Calculated properties

| Crystal | System | Functional | Remark | A_iso(¹⁰³Rh) [MHz] | Anisotropic ¹⁰³Rh hyperfine constant b (A∥ = a + 2b) [MHz] |
|---|---|---|---|---|---|
| monoclinic HfO2 | Rh atom occupying a Hf lattice site (Rh_Hf), charge -2, spin 1/2, about C1 symmetry, nucleus: Rh with 5 O at 2.02 to 2.20 Å, part of the defect and with the most spin | HSE06 | transition-metal guests' couplings missed their lab check; the orbital term is left out, and may be large | 40.3 | -24.7 |